{"formula": "AlC2InZr4", "sg": "P-6m2, No. 187", "xc": "LDA", "volume [Å³/atom]": 17.2}
{"formula": "S3Se3SnW2", "sg": "Cm, No. 8", "case": "(001) plane strained biaxially by +0.8%", "xc": "r2SCAN+D3(BJ)", "lowest optical phonon at the zone centre (negative if imaginary) [cm⁻¹]": 49.44}
{"formula": "AlGa2N3", "sg": "Imm2, No. 44", "xc": "PET-OMAD-S (machine-learned potential)", "shear modulus (Hill average) [GPa]": 104.0, "Young's modulus (Hill average) [GPa]": 262.8, "Poisson's ratio (Hill average)": 0.263, "Vickers hardness (empirical estimate) [GPa]": 15.71, "longitudinal speed of sound in a polycrystal [km/s]": 7.884, "transverse speed of sound in a polycrystal [km/s]": 4.470}
{"formula": "B19 VPt", "sg": "Pmma", "xc": "HSE06", "remark": "without LO-TO splitting", "highest zone-center phonon frequency [cm-1]": 253}
{"formula": "Sn2Ti", "sg": "Fddd, No. 70", "xc": "HSE06", "theoretical band gap [eV]": 0.00}
{"formula": "Al3CoNiRu", "sg": "P4mm, No. 99", "xc": "MACE-MPA-0 (machine-learned potential)", "remark": "without LO-TO splitting", "highest zone-center phonon frequency [cm-1]": 341}
{"formula": "HfN6Nb3Ru2", "sg": "P3m1, No. 156", "xc": "r2SCAN", "density of states within about 0.4 eV of the Fermi level [states/eV per atom]": 0.526}
{"formula": "Mg8SeSTe6", "sg": "Pm", "case": "-1% uniaxial strain along [010]", "xc": "r2SCAN", "energy relative to the unstrained cell [meV/atom]": 0.403, "uniaxial stress, positive in tension [GPa]": -0.415}